1. rhombohedral YbFe₂O₄ (R3̄m, no. 166): RPBE a 3.487 Å, c 25.725 Å [measured: a = 3.455 Å (YbFe2O4 type, single crystal, X-ray diffraction)]
2. chalcopyrite CdSnAs₂: BLYP longitudinal wave velocity v_l 3.66 km/s, shear sound velocity 2.07 km/s, Debye temp. 215 K [measured: transverse speed of sound = 2.06 km/s, Debye temperature = 234.4 K (T to 0 K)]